Crystal & Symmetry & Functional & Remark & Energy of mixing from HgIn2PbCl4 and HgIn2PbI4 in the C2/m structure [meV/atom] \\
\hline
HgIn2PbICl3 & Cm & optPBE-vdW & doubtful: it includes the strain energy of another functional's geometry & 4.649 \\